Compound & Symmetry & System & Method & Seebeck coefficient with 10¹⁸ electrons per cm³ at 300 K, with scattering in proportion to the density of states [μV/K] & Seebeck coefficient with 10¹⁸ holes per cm³ at 300 K, with scattering in proportion to the density of states [μV/K] \\
\hline
cubic antiperovskite Ca$_3$GeO & Pm$\bar{3}$m & temperature: 300, doping: 18 & scattering in proportion to the density of states in r²SCAN with spin-orbit coupling & -244 & 209 \\